Computed values

Q: What does r2SCAN give for a (0001) slab of rhombohedral Ni1 Rh4 [R3̄m] (10.7 Å thick film)?
A: The net spin moment is 0.6 μ_B/atom.

Task: estimate the PBEsol result for trigonal Ba1 Mn1 O6 W1 [P312].
Answer: net spin moment 0.3 μ_B/atom

Q: What does PBEsol+U give for tetragonal Li4 Np1 O5 [I4/m]?
A: The net spin moment is 0.1 μ_B/atom.

Q: What does r²SCAN+rVV10 give for a (101) slab of tetragonal Ga1 Mn1 Si1 [I4/mmm] (8.7 Å thick film) (remark: doubtful)?
A: The net spin moment is 0.4 μ_B/atom.

Q: What does HSE06 give for a (110) slab of tetragonal Fe3 Ni2 Pt1 [P4/mmm] (7.3 Å thick film)?
A: The net spin moment is 2.0 μ_B/atom.

Task: estimate the LDA result for a (311) slab of awaruite (Ni₃Fe) (6.3 Å thick film).
Answer: net spin moment 1.2 μ_B/atom

Task: estimate the PBEsol result for a (010) slab of orthorhombic Co1 Fe1 Si1 [Pnma] (7.4 Å thick film).
Answer: net spin moment 1.0 μ_B/atom

Q: What does r²SCAN+rVV10 give for the (110) surface of NiTaO4 [I41md] (9.3 Å film)?
A: The net spin moment is 0.2 μ_B/atom.

Q: What does PBEsol give for the (11-20) surface of NaGdSe2 [R-3m] (4.1 Å film)?
A: The net spin moment is 1.8 μ_B/atom.

Task: estimate the r²SCAN+D3(BJ) result for monoclinic Hf1 Te6 V1 Zr1 [Cm].
Answer: net spin moment 0.2 μ_B/atom

Q: What does HSE06 give for tetragonal Ge2 Nb1 Ni1 [P4/nmm]?
A: The net spin moment is 0.2 μ_B/atom.

Q: What does HSE06 give for a (112̄0) slab of rhombohedral Cr1 N1 Si1 Ti1 [R3m] (7.2 Å thick film)?
A: The net spin moment is 0.7 μ_B/atom.

Q: What does r2SCAN give for rhombohedral Al4 Co3 Pt1 [R3]?
A: The net spin moment is 0.3 μ_B/atom.

Task: estimate the r2SCAN result for the (10-10) surface of Fe3Al2Ge [P63/mmc] (8.4 Å film).
Answer: net spin moment 1.1 μ_B/atom

Task: estimate the PBEsol result for a (101) slab of tetragonal Al4 Cr1 Ru5 [P4/mmm] (11.6 Å thick film).
Answer: net spin moment 0.0 μ_B/atom

Q: What does HSEsol give for orthorhombic C2 Co1 Pu1 [Amm2]?
A: The net spin moment is 1.2 μ_B/atom.